Within r2SCAN, As substituting for Te (next to 2 Hg and 2 Zn) in HgZn3Te4 in Pmm2 (1 in 16) is found to have a lattice constant a of 4.362 Å, a lattice constant b of 8.732 Å, a unit-cell parameter c of 6.221 Å, a mean dopant-site bond length (CN = 4) of 2.487 Å and a relative change in volume per atom of -1.671 %. Within PBEsol, Ir2Co2PbGeO12 in P31m is found to have a net magnetization of 0.02 Bohr magnetons per atom. Within mBEEF, a (1 1 0) slab of Mg$_8$In$_3$ in C2/m (film 8.1 angstroms in thickness) (remark: doubtful: it includes the strain energy of another functional's geometry) is found to have a surface formation energy of 0.79 J/m^2. RuAg$_6$IrPd in Imm2 was studied in PBEsol, where its density equals 12.22 g/cm3, its average nearest-neighbor distance equals 2.680 Å, its lattice constant a equals 4.083 Å, its lattice constant b equals 8.464 Å, its unit-cell parameter c equals 8.230 Å and its Pd–neighbour distance averaged over the 12 closest atoms equals 2.831 Å. Within SOGGA, RuIrNi$_2$Al$_4$ in R$\bar{3}$m is found to have a density of states within about 0.2 eV of the Fermi energy of 0.532 states/eV per atom. A cadmium dopant on a thallium site ($\mathrm{Cd_{Tl}}$) in Cs$_2$TlVSe$_4$ in I$\bar{4}$2m (1/4 substitution) was studied in TASK, where its net spin magnetic moment per cell equals 1 Bohr magnetons and its highest spin magnetic moment among all atomic sites equals 0.866 Bohr magnetons. Be$_8$SeO$_7$ in P3m1 was studied in DD-RSH-CAM, where its median photon energy hν for optical transitions equals 13.91 eV. Nb$_3$Ru$_4$Al in P4/mmm was studied in r2SCAN, where its ΔE$_f$ equals -0.44 eV per atom. Within PBEsol+SOC, Co substituting for Au (site 2 of 2) in CsAuF4 in C2/m (1 in 4) is found to have a net spin magnetic moment per cell of 2.003 Bohr magnetons, a highest spin magnetic moment among all atomic sites of 1.725 Bohr magnetons and a maximum absolute m$_{orb}$ over all atomic sites of 0.322 Bohr magnetons. Within HSE06, Pd$_3$Tl$_2$SeS in R3m is found to have an aggregate compressional wave velocity V$_P$ of 2.682 km/s, a polycrystalline transverse sound velocity of 1.042 km/s and a θ$_D$ from elastic constants of 128.2 K. A (0 0 1) slab of Mg$_5$Rh$_4$Ga$_2$ in P$\bar{1}$ (film 7.5 angstroms in thickness) was studied in HSE06, where its work function Φ equals 3.85 eV. Within r2SCAN+SOC, Mg substituting for Zn (next to 4 Au, 4 Ir and 6 Zn) in Ir2AuZn3 in P4/mmm (1 in 12) is found to have a density of states within about 0.4 eV of the Fermi energy of 0.342 states/eV per atom. Within rev-vdW-DF2, ordered Sn$_{0.1875}$Si$_{0.3125}$Ge$_{0.5}$ in R3m is found to have a ΔE$_f$ of 0.11 eV per atom. Within r2SCAN+SOC, AuAg$_3$In$_8$ in Pm$\bar{3}$m is found to have a density of states within about 0.4 eV of the Fermi energy of 0.345 states/eV per atom. A neutral Se vacancy (next to 2 Mg and 2 Mn) in Mg2MnSe3 in Cm (30-atom cell) was studied in PBEsol (remark: not the ground state; doubtful: it relaxed to a cell whose proportions differ from the given one's by over 8%), where its net spin magnetic moment per cell equals 25 Bohr magnetons and its highest spin magnetic moment among all atomic sites equals 4.185 Bohr magnetons. Pd6Se7Cl in Pm (far pair) was studied in LDA (remark: doubtful: it includes the strain energy of another functional's geometry), where its E(pair) − E(isolated defects) equals -0.047 eV. Within PBEsol, a (1 1 0) slab of YScAgZn in F$\bar{4}$3m (film 9.8 angstroms in thickness) is found to have a work function Φ of 3.58 eV. Sr2Rh4ZnSn3 in P-4m2 was studied in OFR2, where its density of states within about 0.4 eV of the Fermi energy equals 0.485 states/eV per atom. A (0 1 0) slab of orthorhombic AgGaS$_2$ (film 11.9 angstroms in thickness) was studied in r2SCAN+D3(BJ)-ATM, where its electron affinity equals 4.08 eV. A neutral Fe vacancy (site 1 of 2) in Fe3RhSb8 in P2/m (24-atom cell, from the pure elements) was studied in PET-OMat-S (machine-learned potential), where its formation energy equals 1.00 eV. Within PBEsol, TiIrRh in P2/c is found to have a lattice constant a of 5.362 Å, a lattice constant b of 7.722 Å, a unit-cell parameter c of 8.511 Å, a density of 13.40 g/cm3, an average nearest-neighbor distance of 2.641 Å and a conventional unit-cell parameter β of 105.2 degrees. Rh in Fm-3m was studied in PBEsol, where its density of states within about 0.2 eV of the Fermi energy equals 1.290 states/eV per atom and its Fermi-surface average of v$_F$ equals 6.150 10⁵ m/s. Within r2SCAN, the (11-20) surface of Zr2B in R3m (6.3 Å film) (remark: doubtful: the cells may differ in a second way, such as a distortion that only some of them made, so their differences needn't come from the stated change) is found to have a density of states within about 0.2 eV of the Fermi energy of 0.905 states/eV per atom. The (100) surface of Ag2CuInSe4 in I-42m (10.7 Å film) was studied in optB88-vdW, where its density of states within about 0.2 eV of the Fermi energy equals 0.491 states/eV per atom.